{"compound": "PtTa3", "space_group": "Pm-3n, #223", "method": "r2SCAN", "lattice constant a [Å]": 5.169, "density [g/cm³]": 17.74, "mean distance to the nearest neighbour [Å]": 2.661, "mean distance from Pt to its 12 nearest neighbours [Å]": 2.890}
{"compound": "Ti5TaC5", "space_group": "P-1", "system": "neutral O interstitial, 33-atom cell", "method": "r2SCAN", "largest shift of a host atom [Å]": 0.113}
{"compound": "ZnBeS2", "space_group": "Pmn2_1, #31", "system": "(010)-oriented surface, 7.2 Å thick layer", "method": "HSE06", "surface energy [J/m²]": 0.52}
{"compound": "CuK2RbCs2Sb2", "space_group": "R-3m, #166", "system": "Sr dopant on a Rb site (Sr_{Rb}), 1/4 substitution", "method": "r2SCAN", "net spin moment of the cell [μB]": 0.998, "largest spin moment on one atom [μB]": 0.065}